| Crystal | System | Theory | Remark | Pt 4f7/2 core-level binding energy (CLBE, Fermi-level reference, aligned to one measured peak) [eV] | Pt 4f7/2 CLS relative to the substrate component [eV] |
|---|---|---|---|---|---|
| bare Pt(111) | surface Pt atom (bonded to 9 Pt, and to As of the adsorbate; 0.1 Å above the adsorbate-free surface's top heavy atom; one of 2 alike) beside reacted AsH3 (split into As (on Pt) and 3 × H (on Pt)), coverage 0.94 per nm² | RPBE ΔSCF on r2SCAN+rVV10 geometries | its lab check passed, but had no case like this; other products may be lower | 71.33 | 0.27 |